RPBE predicts that Mo on W's site next to interstitial H in 2H-WS2 in P63/mmc (2H polytype, at the measured lattice, charge 0, Cs symmetry) has a H–S bond length at the defect of 1.421 Å.